gaseous WF5(SMe) (name: pentafluoro(methanethiolato)tungsten) was studied in r2SCAN-D4//ωB97X-D3(BJ) (remark: not checked against measurements), where its IP_vert equals 10.18 eV, its IE_ad equals 9.33 eV, its EA_vert equals 2.23 eV, its EA (adiabatic) equals 2.78 eV and its vertical electron detachment energy of the anion equals 3.08 eV.
gaseous CoS (name: cobalt monosulfide) was studied in r2SCAN-D4//ωB97X-D3(BJ) (remark: not checked against measurements), where its IP_vert equals 8.34 eV, its IE_ad equals 8.35 eV and its EA_vert equals 1.61 eV.
gaseous BCl2(AsH3) (name: (arsine)dichloroboron) was studied in CCSD(T)//ωB97X-D3(BJ) (remark: not checked against measurements), where its IP_vert equals 6.50 eV, its IE_ad equals 5.94 eV, its EA_vert equals 0.36 eV, its EA (adiabatic) equals 1.29 eV and its vertical electron detachment energy of the anion equals 2.21 eV.
gaseous SnI (name: tin monoiodide) was studied in CCSD(T)//ωB97X-D3(BJ) (remark: not checked against measurements), where its IP_vert equals 6.98 eV, its IE_ad equals 6.98 eV and its EA (adiabatic) equals 1.53 eV.